DFT-r2SCAN gives tetragonal Ca2 Cu1 Rh3 Sb4 (P-4m2, tetragonal) a crystal density of 7.29 g/cc.
DFT-r2SCAN gives hexagonal B1 Nb2 P1 (P63/mmc, hexagonal) a bulk elastic modulus of 213 GPa.
DFT-r2SCAN gives Zr4InC3 (P63/mmc) a real dielectric function ε1(633 nm) of 4.5 and an imaginary part of the dielectric function at 633 nm of 19.
DFT-r2SCAN predicts that the 119Sn Mössbauer spectrum of Ni5SnP (P4/mmm) has an isomer shift (IS) at the Sn site relative to CaSnO3 or SnO2 of 1.29 mm/s, a ΔEQ(Sn) of -0.01 mm/s, an electric field gradient Vzz at Sn of 0.147 ×10²¹ V/m² and an asymmetry parameter of the electric field gradient at Sn of 0.00.